Simulation summary

According to DFT (r2SCAN), a Ga atom (bonded to 5 O; to 4 O without the defect; 3.75 Å from the defect) at interstitial H (charge -1; as a hydroxyl; nearest metals Zn at 2.6 Å, In at 2.7 Å, In at 2.7 Å, Ga at 3.0 Å and Ga at 3.3 Å) in a-InGaZnO4 (low density, 5.24 g/cc) (remark: not checked against measurements; a learned potential made the glass; metals trap two of the electrons, and in HSE06 such forms are almost never as stable as charge +1; includes a lasting rearrangement of the glass; without the cell's charged background, about 0.2 eV higher per unit of positive charge; with the core hole its sign may differ) has an initial-state Ga 1s binding energy relative to the average for gallium in the defect-free film of -0.27 eV and an initial-state chemical shift of the Ga 1s XPS binding energy from the same atom's defect-free value of -0.33 eV.